Simulation summary

ordered Ge0.5Si0.5O2 (100) surface in No. 4, 4.4 Å film | PET-MAD-S 1.6 (machine-learned potential) | surface energy per unit area 0.6 J m⁻²
beta-TaNO in P21/c, (001) surface, 7.6 Å film | SevenNet-l3i5 (machine-learned potential) | surface energy per unit area 1.4 J m⁻²
pyrite-type OsS2 (001) surface, 5.7 Å film | PET-OMat-S (machine-learned potential) | surface energy per unit area 1.3 J m⁻²
CrCo (110) surface in No. 123, 5.2 Å film | DFT (PBEsol) (remark: doubtful) | surface energy per unit area 3.7 J m⁻²